Simulation summary

According to MACE-MPA-0 (machine-learned potential), LaCeH₆ (space group R-3m) has an E_form of -0.61 eV per atom.
At the MACE-MPA-0 (machine-learned potential) level, B1 iron(II) oxide (under biaxial strain of +2.4% in the (111) plane) shows a strain energy per atom of 10.90 meV per atom and an average in-plane normal stress (+ tensile, − compressive) of 6.866 GPa.